First-principles data

Crystal & Symmetry & Method & Remark & Computed gap between occupied and unoccupied bands at the sampled k-points (may overestimate the band gap, reported as 0 below 0.1 eV) [eV] \\
\hline
Hf3Zr6V4Co & P63/mmc & PBE & - & 0.00 \\
Co$_{3}$Er$_{5}$B & P6$_{3}$/mcm & PBE & 4f levels left out & 0.00 \\